## Mg2HfGe3O10 (Cm)
r²SCAN results
mean bond length at the Ge site for 6-fold coordination: 1.927 Å
mean bond length at the Hf site for 6-fold coordination: 2.066 Å

## ordered CaSn0.5Ge0.5Cl4 (P-1, #2)
r²SCAN+rVV10 results
mean bond length at the Ge site for 6-fold coordination: 2.695 Å